First-principles data

MnFe [P-6m2], P-6m2 order with 64% unlike pairs
functional: MEAM (force field)
energy relative to the P-3m1 order: 106.7 meV/atom

ZrTaCSn [P6₃mc]
functional: DFT-r2SCAN
remark: doubtful
energy relative to the P-3m1 order: 0.071 meV/atom